Calculated properties

LC-ωPBE-D3(BJ)/SMD//B3LYP-D4 gives the aqueous cleavage of the Si-O bond of Si(C2H5)(CH3)2-OSiH3 (a cluster model of a silylated oxide or low-k film) by water (helped by H3PO4) (3 further explicit waters, etchant at 1 mol/L, direct path with no adduct) (remark: this method missed its lab check) an effective activation Gibbs energy at 25 °C (maximum rise above the lowest preceding minimum, reactants included) of 100.1 kJ mol⁻¹ and a log10 of the per-bond transition state theory rate in s⁻¹ at 25 °C in 1 M etchant of -4.7. PBEsol (partly with r2SCAN force constants) + T-matrix and Boltzmann transport predicts that a substitutional cobalt impurity at the tin site in rutile stannic oxide (uncharged defect with 1 unpaired spin, mean over directions) (remark: the same calculation in r2SCAN missed its lab check; leaves out scattering by the defect's spin or reorientation; sensitive to a small gap between the defect's levels) has a critical defect concentration for a 10% drop in κ_L at 300 K of 4.8e+19 cm^-3 and a critical defect concentration for a 50% drop in κ_L at 300 K of 8.2e+20 cm^-3. PBE0-D3(BJ)/SMD//B3LYP-D4 gives the aqueous-phase scission of the Si-O linkage by HF2⁻ in the Si(CH3)F2-OSiH3 cluster representing an organosilicate low-κ dielectric (3 additional explicit H₂O, etchant at 1 mol L⁻¹, associative reaction path) (remark: this method missed its lab check; the change with temperature is unreliable; the vibrations don't confirm a saddle) a log10 of the per-bond transition state theory rate in s⁻¹ at 80 °C in 1 M etchant of 2.9. HSE06 predicts that a substitutional niobium impurity at the zirconium site adjacent to a substitutional lanthanum impurity at the zirconium site in monoclinic zirconium dioxide (P21/c, monoclinic) (charge +1, spin 1/2, about C1 symmetry, nucleus: O with 2 Zr at 2.06 to 2.11 Å, 1 O at 2.10 Å and 1 La at 2.36 Å, 2.1 Å from the atom with the most spin) (remark: a lower, rearranged state exists) has an isotropic ¹⁷O hyperfine constant A_iso of -59.2 MHz, an anisotropic part b of the ¹⁷O hyperfine interaction (A∥ = a_iso + 2b) of -77.3 MHz, an eQV_zz/h at the ¹⁷O nucleus of -7.68 MHz, an EFG asymmetry (V_xx − V_yy)/V_zz of 0.30, a net unpaired spin inside the atomic Voronoi polyhedron of 0.468 electrons and a net s-electron spin within the atom's projector augmented-wave sphere of 0.010 electrons. ωB97M-V/C-PCM//B3LYP-D4 predicts that Si–O bond cleavage in Si(OSiH3)F2-OSiH3 (a cluster model of SiO2) by OH⁻ in aqueous solution (no extra explicit waters, [etchant] = 1 mol/L, by an associative mechanism) (remark: this method missed its lab check; with so few waters the barrier may be far off) has an effective activation Gibbs energy at 25 °C (maximum rise above the lowest preceding minimum, reactants included) of 69.7 kJ mol⁻¹ and a log10 of the per-bond transition state theory rate in s⁻¹ at 25 °C in 1 M etchant of 0.6. PBEsol at r2SCAN's lattice gives a substitutional strontium impurity at the hafnium site adjacent to a substitutional nitrogen impurity at the oxygen site in HZO (Pc, monoclinic) (polar orthorhombic phase, Hf and Zr in alternate (001) planes, charge +1, at a 3-fold site of O, C1 symmetry, local vibrational mode: the only one) (remark: its lab check passed, but had no case like this) an ω_harm of 900 cm-1. r2SCAN molecular dynamics gives the Sb recoil in gallium antimonide (F-43m, cubic) (E_PKA = 15.7 eV, one run, T = 0 K, 144 atoms, CN = 4 (Ga), initial velocity ≈3° off [110] and 33° off the PKA→bonded neighbor vector, impact parameter b = 0.2 Å to Sb 4.3 Å ahead) a time at which the potential energy reaches its maximum of 227.3 fs, a PKA displacement magnitude Δr at maximum E_pot of 3.04 Å, a Ga–Ga distance of closest approach in the simulation cell of 2.38 Å, a minimum Ga–Sb pair separation r_min attained in the simulation box of 2.02 Å and a Sb–Sb distance of closest approach in the simulation cell of 2.39 Å. ωB97M-V/SMD//B3LYP-D4 gives Si(OH)3-SiH2PH2 in water (before the bond indicated by the dash is attacked) a Wiberg index of the scissile Si–Si bond to the leaving group of 0.87, an IAO charge on the central Si atom of 1.57 e, a charge of the departing Si atom in the intrinsic atomic orbital basis of 0.27 e, a HOMO energy of -9.053 eV and an ε_LUMO (orbital may be diffuse) of 0.710 eV. LAK with a full core hole on r2SCAN geometries gives an O atom (of a hydroxyl; neighbours In at 2.20 Å (which has 5 O), Zn at 2.27 Å (4 O), In at 2.49 Å (6 O); H at 0.977 Å; 0.98 Å from the defect) at interstitial H (charge +1; as a hydroxyl; nearest metals Zn at 2.6 Å, In at 2.6 Å, In at 2.6 Å, Zn at 3.0 Å and Ga at 3.0 Å) in non-crystalline In–Ga–Zn oxide with [In]:[Ga]:[Zn] = 2:1:1 (broadened by 1 eV, energy scale aligned to the experimental peak of ZnO) (remark: such values missed their lab check; a learned potential made the glass) a photon energy at which the O K-edge absorption cross section first reaches 0.25 Mb of 532.75 eV, a centroid energy of the O K-edge absorption spectrum between 528 and 548 eV of 538.74 eV, a location of the 1st of 2 maxima in the O K-edge absorption cross-section of 535.5 eV and an O K-edge absorption peak energy (2nd of 2 peaks) of 537.9 eV. LDA gives the P21/c monoclinic phase of HfO2 with Sr dopants on 3.12% of cation sites and Ta co-dopants on 6.25% (cell and ions relaxed to zero stress, single Hf29Ta2SrO64 SQS cell) (remark: not checked against measurements) a short lattice constant of the pseudocubic cell of 5.056 Å, an intermediate pseudocubic lattice constant of 5.151 Å and a largest pseudocubic lattice parameter of 5.215 Å. r2SCAN+rVV10 predicts that a restructured form of adsorbate-free C54-TiSi2(001) after adsorbing 15.3 F per nm² (in-plane supercell area: 1.57 nm2) (remark: a rebuilt layer, which a real surface needn't reach) has a mean net Bader charge before modification, lifted surface Si atoms bonded to 5 added F atoms of -0.66 e and a Bader charge after modification (mean), lifted surface Si bonded to 5 added F of 3.40 e. PBE0-D3(BJ) on r2SCAN+rVV10 geometries gives the reaction Si-CH3 + H2S → Si-SH + CH4 of one molecule with one Si-CH3 bond in organosilicate glass (SiCOH) with one methyl group to three Si (modelled as Si30C10O55H30) (at one 1.84 Å bond picked as typical, with the attacked Si bonded to 3 O and 1 C, and the leaving C to 3 H and 1 Si at angles of 107°, 113° and 114° to the bond) (remark: the glass is a bond-switching model) a computed electronic gap of the cell at k = 0 before the gas molecule enters of 8.08 eV, a computed cell bandgap at the Γ point with the molecule adjacent, prior to reaction of 6.43 eV, a computed band gap E_g at Γ for the transition structure of 6.08 eV and a computed band gap E_g of the simulation cell (Γ point, product) of 6.75 eV. LAK on r2SCAN geometries predicts that an O atom (bonded to 2 Ga and 1 Zn; 4.00 Å from the defect) at an O vacancy (charge +2; the missing O was bonded to 2 In, 1 Ga and 1 Zn; nearest metals Zn at 2.2 Å, Ga at 2.3 Å, In at 2.5 Å, In at 2.5 Å and Ga at 3.2 Å) in amorphous In-Ga-Zn oxide (In:Ga:Zn = 4:1:1) (remark: such values missed their lab check; a learned potential made the glass; includes a lasting rearrangement of the glass) has an oxygen-17 quadrupolar coupling C_Q of 4.62 MHz. HSE06 predicts that Pd on Ge's site in α-quartz GeO2 (P3121) (with the pure elements as reservoirs) (remark: a hybrid suits this metal reservoir poorly; not checked against measurements) has an energy of defect formation with the Fermi level at the gap centre of 7.65 eV, a thermodynamically stable charge state at E_F = E_VBM + E_g/2 of 0.00 e, an E_form at the VBM (q = 0) of 7.65 eV, an E_form at the VBM (q = -1) of 10.58 eV and an E_form at the VBM (q = -2) of 15.22 eV. ωB97M-V//ωB97X-D3(BJ) gives gaseous Ni(Me-amd)2⁺ (cation of: bis(N,N'-dimethylacetamidinato)nickel) a multiplicity of the most stable spin state of 2. HSE06 on r2SCAN geometries gives an In atom (bonded to 6 O; 3.68 Å from the defect) at an O vacancy holding two H (charge +2; as one H on metal and a hydroxyl; the missing O was bonded to 3 In and 1 Ga; nearest metals Ga at 2.0 Å, In at 2.1 Å, In at 2.2 Å, In at 2.4 Å and In at 3.6 Å) in amorphous indium gallium oxide with an atomic In:Ga ratio of 3:1 (remark: such values missed their lab check, which had only other elements; a learned potential made the glass) a C_Q (e²qQ/h) of ¹¹⁵In of 244 MHz. r2SCAN ΔSCF on r2SCAN+rVV10 geometries gives an F atom (in F5W; bonded to W; F-W 1.90 Å; one of 4 alike) of the adsorbed product of the step WF6 → WF5* + F* on pristine InAs (110) facet (surface concentration Γ = 0.64 nm⁻²) (remark: not checked against measurements; the product may have lower forms; less sure, as electrons probably drifted into a level that the hole pulls down) a F 1s BE shift (reference: F attached to W in WF6 vapor) of -3.41 eV and an electronic relaxation part of the fluorine 1s XPS shift, referenced to F attached to W in WF6 vapour of -2.50 eV. r2SCAN gives a Zn atom (bonded to 4 O; 3.23 Å from the defect) at interstitial H (charge -1; as a hydroxyl; nearest metals Ga at 2.4 Å, Ga at 2.6 Å, Ga at 2.6 Å, Zn at 2.7 Å and Zn at 2.8 Å) in non-crystalline In–Ga–Zn oxide with [In]:[Ga]:[Zn] = 1:1:4 (remark: such values missed their lab check; a learned potential made the glass; it may ionize in a larger cell; metals trap two of the electrons, and in HSE06 such forms are almost never as stable as charge +1; includes a lasting rearrangement of the glass) an electric quadrupole interaction constant C_Q(⁶⁷Zn) of -8.4 MHz and an electric-field-gradient (EFG) asymmetry η of 0.80. G0W0@ωB97X-D3(BJ)//ωB97X-D3(BJ) predicts that gaseous TaF(OH) (name: fluoro(hydroxo)tantalum) (remark: not checked against measurements; a ground state's spin is unsure) has a binding energy of occupied level 7 counted down from the HOMO, degenerate levels counted once of 30.7 eV and a binding energy of occupied level 8 counted down from the HOMO, degenerate levels counted once of 35.1 eV. rev-vdW-DF2 gives SiF* scission (→ F* + Si*) on HfSi(210), Si-terminated, with lattice parameters b < c < a a TS F···Si distance (bond cleavage) of 2.25 Å, a magnitude of the imaginary frequency at the transition state in the rigid-slab approximation of 117 cm-1, a net Bader charge of the adsorbate at the transition state of -0.67 e and a change in forward activation energy on including zero-point energy of -0.01 eV. PBE0-D3(BJ)/SMD//B3LYP-D4 gives the aqueous cleavage of the Si-Ge bond of Si(GeH3)2(OH)-GeH3 (a cluster model of SiGe) by F⁻ with NH4⁺ (3 further explicit waters, etchant at 1 mol/L, its parts already together, associative path) (remark: this method missed its lab check; the vibrations don't confirm a saddle) a Gibbs free energy of the first transition state (Si-F bond formation) relative to the separated reactants at 25 °C of 51.1 kJ mol⁻¹. PBEsol gives a freestanding 1.19-nm-thick (0001)-oriented thin film of cobalt (P63/mmc, hexagonal) (6-atomic-layer slab, ordered O adsorption on the top side at a coverage of 9.6 × 10¹⁴ atoms/cm², conduction along [11-20] at 300 K) (remark: not checked against measurements; for the clean film: a lower magnetic state may have been missed) a ballistic conductance normalised by that of the bare film for the same transport direction of 0.725. PBEsol at r2SCAN's lattice gives hydrogen in an interstitial position adjacent to a substitutional strontium impurity at the lanthanum site in hexagonal lanthana (charge 0, C1 symmetry, local vibrational mode: the 2nd highest of 3, a bend or wag of H across its bond to O) an ω_harm of 1150 cm-1. HISS predicts that interstitial H in the near-interface region of the HfO2/GaN(0001) system (3.9 Å from interface 1 into the amorphous HfO2 layer, Ga-polar GaN(0001) in contact with a-HfO2, +1 charge state bonded to 1 O, -1 charge state bonded to 3 Hf) (remark: one site in one model; one charge is only metastable; the glass itself may hold the carrier; includes a wider rearrangement of the stack; its depth differs with its charge; the same calculation in HSE06 missed its lab check) has an E_t − E_v (+1/-1), GaN of 4.24 eV. PBEsol ΔSCF on r2SCAN+rVV10 geometries predicts that a Ru atom (in a molecule with no bond to the surface; bonded to 10 C) of intact adsorbed (2,4-dimethylpentadienyl)(ethylcyclopentadienyl)ruthenium on hydroxylated α-Al2O3(0001) slab carrying 15.3 bridging OH groups per square nanometer of surface (surface concentration Γ = 0.73 nm⁻²) (remark: its lab check passed, but had no case like this; its calibration, in a metal, may not carry over; less sure for a transition metal in a compound) has a BE(Ru 3d5/2) relative to E_vac of the surface prior to adsorption (single-line experimental calibration) of 284.69 eV. ωB97M-V/SMD//B3LYP-D4 with 12 explicit outer waters gives aqueous [Ti(NH3)(H2O)6]⁴⁺ (capped trigonal prismatic, singlet) a summed IAO partial charge of the outer waters of 1.25 e. r2SCAN+rVV10 gives a WS2 6-layer with stacking sequence AbA/BcB/CaC/BcB/CaC/BcB (stacking sequence read from the bottom up, capital letters denote anions) a lattice parameter fixed to that of the isolated monolayer of 3.173 Å, an electrostatic potential offset between vacuum plateaus (top minus bottom) of -54.9 mV and an OOP 2D polarization (positive when pointing up) of -0.486 pC/m. HSE06 (partly with r2SCAN force constants) + T-matrix gives O on C's site in 3C-SiC (F-43m) (charge +2) (remark: not checked against measurements; the defect's scattering is probably a little low; a charged defect's resonance can depend on the cell's size) a lowest frequency of resonant phonon scattering, identified from phase shifts, sharp or broad of 6.3 THz. harmonic transition-state theory on optB88-vdW//rev-vdW-DF2 gives CH3CH(CH3)OH* → CH3CH(CH3)O* + H* on Mo(110) precovered with 2.7 CH2CHCH2/nm² (periodic surface cell of 1.12 square nanometres) (remark: the same calculation in rev-vdW-DF2 missed its lab check on clean surfaces' barriers; the barrier may be too high, as the path starts above the reactants' lowest state; may be too fast, as any rise to the separated fragments isn't counted) a log10(k_1/s⁻¹), forward step, T = 200 °C of 9.5, a log10(k_1/s⁻¹), forward step, T = 300 °C of 10.1 and a log10(k_1/s⁻¹), forward step, T = 400 °C of 10.6. optB86b-vdW on r2SCAN geometries predicts that Co dissolved in palladium silicide (P-62m, hexagonal) (chemical-potential range limited by precipitation of the pure elements or by vacancies forming spontaneously, without other compounds as competing phases) (remark: the same calculation in r2SCAN missed its lab check; this route is in doubt) has an activation energy for Pd-vacancy-mediated diffusion at equilibrium under Pd-rich conditions, referenced to the most stable site of 3.23 eV and an equilibrium activation energy Q for diffusion via Pd vacancies in the Si-rich limit, measured from its lowest-energy site of 2.15 eV. PBEsol predicts that the band of the O-C stretch of CH3 bonded to O (mixed with the bend of OH bonded to Si; the highest in wavenumber of 3 such; one mode per cell) at the reacting site before the step O-H* + O-Hf(OMe)3* → (O)2Hf(OMe)2* + MeOH (earlier: Hf(OMe)4 monomer binds at O-H and loses OMe as MeOH) on a-SiO2 surface at a coverage of 4.1 OH/nm² (slab model with a cell area of 1.5 nm²) (remark: one small patch, and a learned potential made the glass) has a bond length averaged over the stretching bonds of 1.395 Å. HSE06 on r2SCAN geometries gives an In atom (bonded to 5 O; 3.29 Å from the defect) at an O vacancy with one H 2.5 Å away (charge -1; as H on metal; the missing O was bonded to 2 In, 1 Ga and 1 Zn; the metals nearest to the vacant site are In at 1.8 Å, In at 1.9 Å, In at 2.7 Å, In at 3.3 Å and Ga at 3.6 Å) in amorphous In-Ga-Zn oxide (In:Ga:Zn = 5:1:3) (remark: such values missed their lab check, which had only other elements; a learned potential made the glass; it may ionize in a larger cell; metals trap two of the electrons, and in HSE06 such forms are almost never as stable as charge +1) a C_Q (e²qQ/h) of ¹¹⁵In of -218 MHz.